Simulation summary

ScWN3 (P21/m), T = 600 K | r2SCAN | cubic forces at classical thermal displacements percent of harmonic: 18 | four phonon percent of heat carrying phonons scattering: 9 | tunnelling percent of conductivity: 7
Mg3B7O13F boracite | r2SCAN | vibrational free energy (50 K): 119 meV/atom | vibrational free energy (100 K): 118 meV/atom | vibrational free energy (200 K): 115 meV/atom | vibrational free energy (298 K): 108 meV/atom | vibrational free energy (600 K): 58 meV/atom | vibrational free energy (1000 K): -55 meV/atom
Ca6ZrSe8 (Fm-3m), T = 300 K | r²SCAN+rVV10 | median free path (heat carriers): 24 nm | median speed (heat carriers): 2.2 km/s | median lifetime (heat carriers): 11 ps
PdSeO4 (C2/c) | r²SCAN+SOC (remark: The undoped crystal's own electrons and holes change the coefficient by 10 μV/K or more up to 10¹⁸ per cm³ at 900 K, and the second set's often at heavier doping and lower temperature too. Those values hang on the gap, and on giving electrons and holes the same relaxation time. r2SCAN usually makes a gap too narrow. HSE06 gives these bands a gap of 3.26 eV; The holes are so heavy that they may hop rather than move in bands, which the calculation assumes) | undoped conductivity over relaxation time (best conducting, 900 K): 0.00075 ×10¹⁸ per Ω m s | undoped conductivity over relaxation time (second, 900 K): 0.00055 ×10¹⁸ per Ω m s | undoped conductivity over relaxation time (third, 900 K): 0.00046 ×10¹⁸ per Ω m s
Sr2Fe2OSe2F2 (I4/mmm), at 600 K | r2SCAN | lattice thermal conductivity: 1.8 W/(m K) | isotopically pure lattice thermal conductivity: 1.8 W/(m K) | lattice thermal conductivity in 100 nm grains: 1.6 W/(m K) | lattice thermal diffusivity: 0.77 mm²/s | isochoric heat capacity: 2.35 MJ/(m³ K) | heat capacity weighted anharmonic linewidth percent of frequency: 6.0
MnSb2O4 (P42/mbc) | r²SCAN+U | highest phonon frequency: 722 cm-1 | mean phonon frequency: 302 cm-1 | Debye temperature of the mean phonon frequency: 580 K | widest phonon gap: 36 cm-1 | zero point energy: 56.2 meV/atom | isochoric specific heat at 298 K: 0.390 J/(g K)
ZnIn2Te2S2 (P1), T = 300 K | r²SCAN+rVV10 | lattice thermal conductivity within one 100 nm grain (a): 2.1 W/(m K) | lattice thermal conductivity within one 100 nm grain (b): 2.7 W/(m K) | lattice thermal conductivity within one 100 nm grain (c): 3.1 W/(m K)
chalcopyrite MgGeP2, Mg 2p3/2 level | HSE06 | binding energy from the valence band top: 48.93 eV
La2ScAlO6 (P21/c), T = 600 K | r2SCAN | lattice thermal conductivity: 2.7 W/(m K) | isotopically pure lattice thermal conductivity: 2.7 W/(m K) | lattice thermal conductivity in 100 nm grains: 2.4 W/(m K) | lattice thermal diffusivity: 0.85 mm²/s | isochoric heat capacity: 3.20 MJ/(m³ K) | heat capacity weighted anharmonic linewidth percent of frequency: 5.2
TiAs2 (Pnnm) | r2SCAN | phonon-limited resistivity at 300 K: 85 μΩ cm
La3TiP5 (P63/mcm) | r2SCAN | energy of formation: -1.4 eV/atom
GeIrTe (P21/c) | r2SCAN | vibrational free energy (50 K): 31 meV/atom | vibrational free energy (100 K): 28 meV/atom | vibrational free energy (200 K): 10 meV/atom | vibrational free energy (298 K): -19 meV/atom | vibrational free energy (600 K): -151 meV/atom | vibrational free energy (1000 K): -385 meV/atom
BaHf(PO4)2 (P-3m1) | r2SCAN | volume: 15 Å³/atom
tetragonal Ag2HgI4 | r²SCAN and r²SCAN+rVV10 | highest polar longitudinal frequency: 134 cm-1
BeCdSn2As4 (I-4) | r²SCAN+rVV10 | nearest neighbours (Be–As): 2.28 Å | nearest neighbours (Sn–As): 2.60 Å | nearest neighbours (Cd–As): 2.61 Å
Cd2Sn2As3P (C2) | r²SCAN+SOC (remark: The undoped crystal's own electrons and holes change the coefficient by 10 μV/K or more up to 10¹⁸ per cm³ at 300 K, up to 10¹⁹ at 600 K and up to 10¹⁹ at 900 K, and the second set's often at heavier doping and lower temperature too. Those values, of which some even have their sign reversed, hang on the gap, and on giving electrons and holes the same relaxation time. r2SCAN usually makes a gap too narrow. HSE06 gives these bands a gap of 0.50 eV) | undoped Seebeck coefficient (300 K): -219 μV/K | undoped Seebeck coefficient (600 K): -123 μV/K | undoped Seebeck coefficient (900 K): -89 μV/K
Sr2BN2F (Pnma) | r2SCAN | Frohlich binding (hole): 192 meV | Frohlich binding (electron): 110 meV
SrPdPt2O6 (Cmmm), T = 300 K | r2SCAN | lattice thermal conductivity within one 100 nm grain (a): 15 W/(m K) | lattice thermal conductivity within one 100 nm grain (b): 12 W/(m K) | lattice thermal conductivity within one 100 nm grain (c): 24 W/(m K)
SrSnB2S6 (R-3), T = 300 K | r2SCAN | frequency below which heat is carried in 100 nm grains (50%): 49 cm-1 | frequency below which heat is carried in 100 nm grains (90%): 126 cm-1
LaSbO4 (P21/c), T = 300 K | r2SCAN | lattice thermal conductivity within one 100 nm grain (a): 2.2 W/(m K) | lattice thermal conductivity within one 100 nm grain (b): 2.2 W/(m K) | lattice thermal conductivity within one 100 nm grain (c): 1.8 W/(m K)
Mg2AlVO6 (R3) | r2SCAN | strongest Raman line: 803 cm-1 | strongest Raman line percent of area: 20 | strongest Raman line efficiency: 920 ×10⁻⁹ per cm per sr | total Raman efficiency: 4600 ×10⁻⁹ per cm per sr | mean electronic permittivity: 4.89
Pb4Zr3TiO12 (Pm) | r2SCAN | elastic constant (C44): 55.2 GPa | elastic constant (C55): 69.3 GPa | elastic constant (C66): 59.5 GPa | elastic constant (C15): 15.9 GPa | elastic constant (C25): 10.5 GPa | elastic constant (C35): 15.4 GPa
Pr4O4Se3 (Amm2) | r2SCAN | refractive indices for light polarised (along a): 3.334 | refractive indices for light polarised (along b): 2.337 | refractive indices for light polarised (along c): 2.218
Ta3Ga2 (P4/mbm) | HSE06+SOC | undoped Seebeck coefficient (300 K): 8 μV/K | undoped Seebeck coefficient (600 K): 15 μV/K | undoped Seebeck coefficient (900 K): 21 μV/K
5H-CaAlSi (P-6m2) | r2SCAN | mean on site force constant (Ca): 66 N/m | mean on site force constant (Al): 129 N/m | mean on site force constant (Si): 130 N/m
SrBeF4 (P21/c) | r2SCAN | vibrational free energy (50 K): 64 meV/atom | vibrational free energy (100 K): 61 meV/atom | vibrational free energy (200 K): 49 meV/atom | vibrational free energy (298 K): 29 meV/atom | vibrational free energy (600 K): -68 meV/atom | vibrational free energy (1000 K): -253 meV/atom
TmTaO4 (P2/c) | r2SCAN | electron Frohlich coupling: 3.47 | electron polaron binding: 256 meV | electron polaron mass: 4.5 m_e | hole Frohlich coupling: 3.68 | hole polaron binding: 271 meV | hole polaron mass: 5.6 m_e
BiIn2GaS6 (P21/m) | r²SCAN+rVV10 | nearest neighbours (Ga–S): 2.24 Å | nearest neighbours (In–S): 2.54 Å | nearest neighbours (Bi–S): 2.66 Å
Ba2MnSi2O7 (P-421m) | r²SCAN+U and HSE06 | highest polar longitudinal frequency: 1049 cm-1
CdIn2GeAs4 (I-42m), T = 300 K | r²SCAN+rVV10 | lattice thermal conductivity: 9.7 W/(m K) | isotopically pure lattice thermal conductivity: 9.8 W/(m K) | lattice thermal conductivity in 100 nm grains: 3.6 W/(m K) | lattice thermal diffusivity: 6.6 mm²/s | isochoric heat capacity: 1.48 MJ/(m³ K) | heat capacity weighted anharmonic linewidth percent of frequency: 1.1
SrV2O6 (Pnma), T = 300 K | r2SCAN | frequency below which heat is carried (50%): 72 cm-1 | frequency below which heat is carried (90%): 380 cm-1
TaVO4 (P21/c), T = 600 K | r²SCAN+U | lattice thermal conductivity: 5.4 W/(m K) | isotopically pure lattice thermal conductivity: 5.4 W/(m K) | lattice thermal conductivity in 100 nm grains: 4.7 W/(m K) | lattice thermal diffusivity: 1.6 mm²/s | isochoric heat capacity: 3.43 MJ/(m³ K) | heat capacity weighted anharmonic linewidth percent of frequency: 4.7